At the DFT (r2SCAN) level, RaPb3F8 (I4/mmm) shows a splitting of the top two valence bands of 0.00 eV.
According to r²SCAN+rVV10, Na2TlYCl6 (R-3) has a splitting of the top two valence bands of 0.77 eV.
According to r²SCAN+rVV10, C14H10CdN6O6 (C2/c) has a splitting of the top two valence bands of 0.00 eV.
According to r²SCAN+rVV10, FrPd2S3 (R-3m) has a splitting of the top two valence bands of 0.00 eV.
According to r²SCAN+rVV10, Cs2PaSeI5 (I4mm) has a splitting of the top two valence bands of 0.00 eV.
According to r²SCAN+rVV10, IrSF (P3m1) has a splitting of the top two valence bands of 2.04 eV.
According to r²SCAN+rVV10, CsSmGeSe4 (P212121) has a splitting of the top two valence bands of 0.00 eV.
At the r²SCAN+rVV10 level, K4Sm3BiS8 (R-3m) shows a splitting of the top two valence bands of 0.32 eV.
According to DFT (r2SCAN), BaBiO2F (P21/m) has a splitting of the top two valence bands of 0.64 eV.
According to DFT (r2SCAN), Rb2Sc2In2O7 (P-31m) has a splitting of the top two valence bands of 0.00 eV.
According to r²SCAN+U, Ag2Co2GeO6 (C2/m) has a splitting of the top two valence bands of 0.00 eV.
At the DFT (r2SCAN) level, Tl3ZrF7 (R3m) shows a splitting of the top two valence bands of 0.17 eV.